First-principles data

According to r2SCAN+rVV10, the reaction O-H* + Mg(EtCp)2 → O-Mg(EtCp)* + EtCpH (first ligand exchange) on α-cristobalite SiO2(101) with 4.9 single silanols per nm² (1.63 nm² cell) (remark: this method missed its lab check on barriers) has a transition-state energy above the adsorbed reactants of 0.23 eV, a relative energy of the TS (separated reactants = 0) of -0.70 eV and a reverse barrier from the adsorbed products of 0.73 eV.
At the HSE06-D3(BJ)//r2SCAN+rVV10 level, the reaction O-AlMe(OiPr)* + H2O2 → O-Al(OMe)(OiPr)* + H2O (oxidant's insertion; following O-H* + AlMe2(OiPr) → O-AlMe(OiPr)* + CH4; the grafted Al is bonded to one O and one OH of the surface) on hydroxylated α-Al2O3(0001), with 15.3 bridging OH per nm² (1.37 nm² cell) (remark: not checked against measurements) shows a transition-state energy relative to the adsorbed state of 1.02 eV, a saddle-point energy relative to the separated reactants of 0.08 eV, a reverse barrier from the adsorbed products of 4.71 eV and a ΔE‡_overall, largest rise from any state to a subsequent one, desorption step included of 1.02 eV.
According to HSE06-D3(BJ)//r2SCAN+rVV10, the reaction H* + H* → H2(g) (recombinative desorption; both atoms leave one Si atom) with both atoms from the first of two neighbouring top atoms that aren't dimerised (SiH-H and SiH-H) on hydrogen-passivated silicon (001) 2×1 surface at +1.5% strain parallel to the surface (cell cross-section 2.44 nm² parallel to the surface) (remark: r2SCAN+rVV10 missed its lab check on barriers) has an energy barrier from a local minimum to a saddle point, largest along the path of 1.99 eV and a reverse barrier (largest rise from a minimum to a saddle) of 0.14 eV.
At the r2SCAN+rVV10 level, the etch step (*N)2(*NH)SiBr + HF(g) → (*N)2(*NH)SiF + HBr(g) (HF replacing Br) on NH$_{2}$/NH-terminated β-Si$_{3}$N$_{4}$(0001) (6.0 NH$_{2}$/nm², 6.0 NH/nm²) (computational cell spanning 1.50 nm² in the surface plane) (remark: this method missed its lab check on barriers) shows an intrinsic activation barrier (referenced to the adsorbed reactants) of 1.56 eV.